formula & space group & case & theory & remark & result \\
\hline
AlB$_{2}$N$_{2}$P & P3m1, no. 156 & - & LDA & - & directionally averaged hole effective mass (harmonic mean) 0.391 m_0 \\
Ga$_{3}$Ge$_{2}$ & R$\bar{3}$m, no. 166 & - & MACE-MPA-0 (machine-learned potential) & doubtful: it relaxed to a cell whose proportions differ from the given one's by over 8%; without LO-TO splitting & ω$_{max}$(Γ) 136 cm-1 \\
CaCuO$_{2}$ & P4/mmm, no. 123 & [001], [100] shear strain component = +1.8% & r2SCAN & - & nearest-neighbor distance averaged over all atoms 2.053 angstrom; shortest Ca–X distance (X in the first shell) 2.463 angstrom; distance from Ca to its farthest first-shell neighbor 2.507 angstrom \\
Mn$_{5}$Co$_{6}$Ge & Immm, no. 71 & uniaxial strain ∥ [001]: -2% & PET-OMat-S (machine-learned potential) & - & cell volume per atom 11.5 A^3/atom \\
Zr$_{4}$GaB & P4/mcc, no. 124 & - & PET-OMAD-S (machine-learned potential) & - & lowest zone-center optical phonon frequency (negative if imaginary) -131.2 cm-1 \\
CrTi$_{2}$Te$_{4}$ & C2/m, no. 12 & spin spiral, turn angle 120° & PBEsol & - & computed band gap E$_{g}$ 0.00 eV \\
WMn$_{2}$Al & P4/mmm, no. 123 & - & LDA & - & DOS within ~0.2 eV of E$_{F}$ 1.017 states/eV per atom; mean Fermi speed 2.240 10⁵ m/s; maximum site-projected spin moment 0.000 Bohr magnetons \\
Li3VSSe3 & R3m & - & SevenNet-0 (machine-learned potential) & - & formation enthalpy -1.01 eV atom⁻¹ \\
Ti$_{2}$NiPt & Pmm2, no. 25 & at 2 gigapascals & HSE06 & - & cell volume per atom 14.3 A^3/atom \\
VSnPtTe$_{6}$ & Cm, no. 8 & - & r2SCAN & - & magnetic moment 0.21 μ_B/atom \\
NbSTe & Cm, no. 8 & at 6 gigapascals & r2SCAN & doubtful: the average over energy may be far from the value at the Fermi level itself, and can even change the other way & DOS within ~0.4 eV of E$_{F}$ 0.609 states/eV per atom \\
Cu2CoSe3 & Pmmn & - & PBEsol & - & DOS within ~0.4 eV of E$_{F}$ 0.689 states/eV per atom \\
Cu2HgSnTe4 & I-42m & (100) plane strained biaxially by +1.5% & optPBE-vdW & - & cell volume per atom 32.2 A^3/atom \\
Cs2KMoBr6 & Fm-3m & - & PBEsol & - & cell volume per atom 35.8 A^3/atom \\
Hf$_{3}$VCo$_{4}$ & P4/mmm, no. 123 & - & LDA & doubtful & cell volume per atom 13.7 A^3/atom \\
Fe$_{7}$Re$_{6}$ & R$\bar{3}$m, no. 166 & - & LDA & - & magnetic moment 0.30 μ_B/atom \\
Pd$_{2}$GaPb$_{3}$ & Fmm2, no. 42 & - & r2SCAN & - & DOS within ~0.2 eV of E$_{F}$ 0.407 states/eV per atom; G$_{H}$ 19.88 GPa; modulus of elasticity (Hill average) 54.67 GPa; ν$_{VRH}$ 0.375; polycrystalline longitudinal sound velocity 2.949 km s⁻¹; polycrystalline transverse sound velocity 1.320 km s⁻¹ \\
Ba$_{5}$As$_{2}$OTe & P4/mmm, no. 123 & in the unit cell of Ba$_{5}$Sb$_{2}$OTe & vdW-DF3-opt1 & - & computed smallest direct gap 0.577 eV \\
WMoO6 & - & sheet & r2SCAN & - & computed band gap E$_{g}$ 1.57 eV \\
HfTiZrS3Se3 & R3 & - & r2SCAN+D3(BJ) & - & unit cell dimension a 6.292 angstrom; c 17.91 angstrom; density 5.280 g/cc; nearest-neighbor distance averaged over all atoms 2.510 angstrom \\
U3RuRh2Sn3 & P-6 & +0.5% biaxial strain in the (0001) plane & optB88-vdW & - & DOS within ~0.2 eV of E$_{F}$ 1.602 states/eV per atom; spin polarization around the Fermi energy 83.84 %; maximum site-projected spin moment 1.876 Bohr magnetons \\
TaSi$_{3}$C$_{2}$Ge$_{2}$ & P$\bar{4}$m2, no. 115 & - & WC & doubtful & DOS within ~0.2 eV of E$_{F}$ 0.318 states/eV per atom \\
ZnSnS & P21/m & - & optB86b-vdW & - & DOS within ~0.2 eV of E$_{F}$ 0.208 states/eV per atom \\
Pd$_{3}$NiAu$_{2}$ & P4/mmm, no. 123 & - & PBEsol & - & density 14.55 g/cc; nearest-neighbor distance averaged over all atoms 2.673 angstrom; unit cell dimension a 2.797 angstrom; c 11.26 angstrom; average Au-site bond length (8 nearest neighbors) 2.805 angstrom \\